With r²SCAN, we obtain for rhombohedral Li3PbSb3Te7 in No. 146 a density of 5.89 g/cm³, an energy above competing phases of 22 meV/atom and a cohesive energy of 2.72 eV/atom.

Calculations on hexagonal NaMgP (sodium magnesium phosphide) in No. 186 with r²SCAN yield a density of 2.21 g/cm³, an energy above competing phases of 107 meV/atom and a cohesive energy of 2.72 eV/atom.

With r²SCAN, we obtain for tetragonal ZrRuRhAl intermetallic in No. 129 a density of 8.68 g/cm³, an energy above competing phases of -29 meV/atom, a cohesive energy of 6.23 eV/atom and a states at Fermi level of 0.11 per eV per atom.

Calculations on Ru2GeTe in Pmc21 with r2SCAN+rVV10 yield a density of 9.89 g/cm³, a cohesive energy of 5.08 eV/atom and a states at Fermi level of 0.19 per eV per atom.

With r2SCAN+U, we obtain for Ca4RhV3O12 in P-1 a density of 4.66 g/cm³.

With r²SCAN, we obtain for monoclinic LaNF in No. 12 a density of 5.95 g/cm³, an energy above competing phases of 130 meV/atom and a cohesive energy of 5.82 eV/atom.

Calculations on tetragonal NaFeAlH6 (sodium iron aluminum hydride) in No. 131 with r2SCAN+rVV10 yield a density of 2.48 g/cm³, an energy above competing phases of 215 meV/atom and a cohesive energy of 2.64 eV/atom.

Calculations on trigonal Ca2Bi2Te5 (calcium bismuth telluride) in No. 164 with r2SCAN+rVV10 yield a density of 6.19 g/cm³, an energy above competing phases of 18 meV/atom and a cohesive energy of 3.44 eV/atom.

Calculations on hexagonal ScMg4Al3B16 (scandium magnesium aluminum boride) in No. 191 with r²SCAN yield a density of 3.01 g/cm³, an energy above competing phases of 11 meV/atom, a cohesive energy of 5.29 eV/atom and a states at Fermi level of 0.13 per eV per atom.

Calculations on monoclinic ordered AgInTe1.5S0.5 in No. 5 with r2SCAN+rVV10 yield a density of 5.79 g/cm³, an energy above competing phases of 22 meV/atom and a cohesive energy of 3.15 eV/atom.

Calculations on B2 silver(I) chloride with r2SCAN+rVV10 yield a density of 6.24 g/cm³, an energy above competing phases of 104 meV/atom and a cohesive energy of 2.81 eV/atom. In experiments on AgCl (Fm-3m), the density is 5.589 g/cm³ (273 K) and the cohesive energy is 545 kJ/mol (heats of formation).

With r2SCAN+rVV10, we obtain for NaSnTe2 in R-3m a density of 5.44 g/cm³, an energy above competing phases of 11 meV/atom, a cohesive energy of 2.98 eV/atom and a states at Fermi level of 0.42 per eV per atom.